Calculated properties

Task: estimate the r²SCAN result for HfTi₂SiO₈ [Cmm2].
Answer: harmonic mean of the directional hole effective masses 2.186 mₑ